| compound | case | theory | remark | intensity-weighted mean harmonic frequency [cm^-1] |
|---|---|---|---|---|
| clean Si(100)-p(2×2) with buckled dimers | band of the umbrella of CH3 bonded to N (4 modes per cell) at the reacting site after the step Hf(NEtMe)4 → Hf(NEtMe)3* + NEtMe*, A_cell = 1.2 nm² | PBEsol | the product may have lower forms | 1344 |
| α-cristobalite SiO2(101) with a surface NH2 density of 4.9 nm⁻² | band of the symmetric N-H stretch of weakly hydrogen-bonded NH2 bonded to Si (the lower in wavenumber of 2 such; 4 modes per cell), A_cell = 1.6 nm² | PBEsol | such values missed their lab check in r2SCAN+rVV10; one of several forms of this termination | 3251 |